PtS (space group P42/mmc) by hybrid DFT (HSE06) -> theoretical energy band gap 1.7 eV; vs observed: optical gap = 0.8 eV (300 K, direct)